crystal & space group & method & result \\
\hline
ordered Cs0.5Na0.5H & P63/mmc, hexagonal & r2SCAN+rVV10 & theoretical bandgap energy 2.90 eV \\
CaFeGe & P4/nmm, tetragonal & r2SCAN+rVV10 & formation energy -0.41 eV atom⁻¹ \\
CPtSc & P42/mmc, tetragonal & r²SCAN & average volume per atom 15.1 Å³/atom \\
I2OV2 & I4/mmm, tetragonal & r2SCAN+rVV10 & average volume per atom 23.3 Å³/atom \\